r2SCAN+rVV10 predicts that amorphous Hf0.53Nb0.28Zn0.19Ox (remark: a learned potential made the glass) has a gravimetric density of 7.473 g/cm^3, an E of 122 GPa, a mean cation coordination number of 5.95, a mean bond length ⟨d⟩ of 2.060 angstrom and an energy of formation of -3.17 eV atom⁻¹.

r2SCAN+rVV10 gives amorphous Si0.87Mg0.13Ox (remark: a learned potential made the glass) a gravimetric density of 2.267 g/cm^3, an E of 64.2 GPa, a mean cation coordination number of 4.03, a mean bond length ⟨d⟩ of 1.673 angstrom and an energy of formation of -2.95 eV atom⁻¹.

r²SCAN gives amorphous Zr51Al30Y19 oxide (remark: a learned potential made the glass) a static dielectric constant ε0 of 18.0.

r²SCAN gives amorphous silicon barium oxynitride (Si0.62Ba0.38O0.879N0.494) (remark: a learned potential made the glass) a static dielectric constant ε0 of 11.7.

r2SCAN+rVV10 gives amorphous Hf0.35Lu0.34Zr0.31Ox (remark: a learned potential made the glass) a gravimetric density of 8.158 g/cm^3, an E of 149 GPa, a mean cation coordination number of 6.37, a mean bond length ⟨d⟩ of 2.163 angstrom and an energy of formation of -3.73 eV atom⁻¹.

r2SCAN+rVV10 predicts that amorphous zirconium silicon aluminum oxynitride (Zr0.55Si0.38Al0.07O1.108N0.571) (remark: a learned potential made the glass) has a gravimetric density of 4.472 g/cm^3, an E of 141 GPa, a mean cation coordination number of 5.23, a mean bond length ⟨d⟩ of 2.003 angstrom and an energy of formation of -2.65 eV atom⁻¹.

r2SCAN+rVV10 predicts that amorphous Si80N20 at 2.248 g/cm³ (remark: a learned potential made the glass) has an E of 119 GPa, a mean coordination of 3.74, a mean bond length ⟨d⟩ of 2.193 angstrom, an energy of formation of -0.0898 eV atom⁻¹ and a scalar pressure of -4.1 GPa.

r²SCAN gives amorphous Sn0.6Al0.4Ox (remark: a learned potential made the glass) a static dielectric constant ε0 of 12.2.

r²SCAN gives amorphous Al93Hf7 oxynitride with 16% N (remark: a learned potential made the glass) a static dielectric constant ε0 of 9.91.

r²SCAN predicts that amorphous Al0.42Hf0.36Y0.22Ox (remark: a learned potential made the glass) has a static dielectric constant ε0 of 15.3.

r²SCAN gives amorphous S0.54Ge0.31As0.15 (remark: a learned potential made the glass) a static dielectric constant ε0 of 9.60.

r²SCAN gives amorphous lanthanum hafnium oxynitride (La0.62Hf0.38O1.449N0.161) (remark: a learned potential made the glass) a static dielectric constant ε0 of 23.8.

r²SCAN gives amorphous Se0.41Si0.23As0.18Te0.18 (remark: a learned potential made the glass) a static dielectric constant ε0 of 8.91.

r2SCAN with HSE06's shift gives amorphous hafnium aluminum oxynitride (Hf0.51Al0.49O1.411N0.23) (remark: a learned potential made the glass) a calculated band gap energy by the Tauc method of 4.66 eV and a real part of the refractive index at 633 nm of 2.013.

r²SCAN gives amorphous Fe66Zr19Si15 (remark: a learned potential made the glass) a gravimetric density of 6.961 g/cm^3, a mean coordination of 12.3, a mean bond length ⟨d⟩ of 2.701 angstrom and an energy of formation of -0.116 eV atom⁻¹.

r2SCAN+rVV10 gives amorphous Se0.36As0.22S0.22Ga0.2 (remark: a learned potential made the glass) a gravimetric density of 4.121 g/cm^3, an E of 25.3 GPa, a mean coordination of 2.80, a mean bond length ⟨d⟩ of 2.379 angstrom and an energy of formation of -0.326 eV atom⁻¹.

r2SCAN with HSE06's shift gives amorphous Hf0.85Nb0.08Ta0.07Ox (remark: a learned potential made the glass) a calculated band gap energy by the Tauc method of 4.58 eV and a real part of the refractive index at 633 nm of 2.120.

r2SCAN+rVV10 predicts that amorphous Zr0.48La0.29Si0.23Ox (remark: a learned potential made the glass) has a gravimetric density of 5.075 g/cm^3, an E of 99.8 GPa, a mean cation coordination number of 6.00, a mean bond length ⟨d⟩ of 2.182 angstrom and an energy of formation of -3.56 eV atom⁻¹.

r2SCAN+rVV10 predicts that amorphous Ge24Sb15Se40Te21 (remark: a learned potential made the glass) has a gravimetric density of 4.998 g/cm^3, an E of 19.1 GPa, a mean coordination of 2.67, a mean bond length ⟨d⟩ of 2.568 angstrom and an energy of formation of -0.114 eV atom⁻¹.

r2SCAN+D3 predicts that amorphous Se0.328Ge0.31Si0.2Te0.162 (remark: a learned potential made the glass) has a ΔEf of -0.0796 eV atom⁻¹.

r2SCAN+rVV10 predicts that amorphous Hf0.58Ti0.21Si0.11Y0.1Ox (remark: a learned potential made the glass) has a gravimetric density of 7.178 g/cm^3, an E of 126 GPa, a mean cation coordination number of 6.01, a mean bond length ⟨d⟩ of 2.058 angstrom and an energy of formation of -3.56 eV atom⁻¹.

a learned potential gives amorphous Se0.39Ge0.35Si0.15Te0.11 a specific mass of 4.280 g/cm^3, a number density (ρN) of 34.61 atoms/nm³ and a mean coordination number ⟨r⟩ of 3.021.

a learned potential predicts that amorphous Si0.52La0.48Ox has a specific mass of 4.467 g/cm^3, a number density (ρN) of 67.84 atoms/nm³ and a mean cation coordination number of 5.615.

r²SCAN predicts that amorphous Hf0.33Ba0.31La0.3Al0.06Ox (remark: a learned potential made the glass) has a static dielectric constant ε0 of 17.6.